First-principles data

Formula  Space group  System  Method  Remark  Result
Rh2Ir2Fe  Cm  -  HISS  not the ground state  density of states within about 0.4 eV of the Fermi level 0.490 states/eV per atom; spin polarisation near the Fermi level 3.07 %; largest spin moment on one atom 3.747 μB; energy of mixing from FeIr4 and FeRh4 in the I4/m structure 22.78 meV/atom
IrCoLuGe2  I-4m2  -1.5% biaxial strain in the (001) plane  HSE06  -  lowest optical phonon at the zone centre (negative if imaginary) 99.62 cm⁻¹
GaZr4Sc  Cmmm  -  r²SCAN  -  volume 21.7 Å³ per atom
CaIrCoSi2  I-4m2  -  PET-OMat-S (machine-learned potential)  -  bulk modulus 127 GPa
Ag2BaS2  P-3m1  -  M06  -  calculated band gap 2.63 eV
AlHf4N2Te  P-6m2  -  TM  -  density of states within about 0.2 eV of the Fermi level 0.397 states/eV per atom
GaCoMn2  F-43m  +0.8% biaxial strain in the (111) plane  SevenNet-l3i5 (machine-learned potential)  -  energy relative to the unstrained cell 0.852 meV/atom; mean in-plane stress, positive in tension 1.366 GPa
ZnAg2Ni2  I4/mmm  -  PBEsol  without LO-TO splitting  highest zone-center phonon frequency 252 cm⁻¹
Mg2Cd2SSe3  P3m1  -  HSE06  -  calculated smallest direct gap 2.279 eV
W2InCsO8  P-3m1  -3% biaxial strain in the (10-10) plane, other dimensions held  SevenNet-l3i5 (machine-learned potential)  -  energy relative to the unstrained cell 6.041 meV/atom; mean in-plane stress, positive in tension -1.583 GPa
Na3Tl2Br5  C2/m  -  r²SCAN  -  mean electron effective mass 0.79 electron masses
Sc2MgGeO6  R-3  -  PET-OMat-S (machine-learned potential)  -  bulk modulus 132 GPa